Simulation summary

We ran r2SCAN meta-GGA on La2Ir4CuSn3 (P-4m2) and found that its La 5d partial density of states at the Fermi level per eV per La atom is 0.55, its La 4f partial density of states at the Fermi level per eV per La atom is 0.094, its Ir 5d partial density of states at the Fermi level per eV per Ir atom is 0.46, its Cu 3d partial density of states at the Fermi level per eV per Cu atom is 0.16, its Sn 5s partial density of states at the Fermi level per eV per Sn atom is 0.068 and its Sn 5p partial density of states at the Fermi level per eV per Sn atom is 0.35.
We ran r2SCAN+rVV10 on Ba2BePuS5 (Cmc21) and found that its mean atomic volume is 25.3 Å^3/atom.
We ran r2SCAN meta-GGA on BiNa4Pu3S8 (R-3m) and found that its ΔE to next VB (same spin) is 0.00 eV and its energy offset to the valence-band maximum of the other spin channel is 1.30 eV.
We ran r2SCAN meta-GGA on BaPb6Rh3 (Cmcm) and found that its dNN(Rh–Pb) is 2.65 Å and its dNN(Ba–Pb) is 3.58 Å.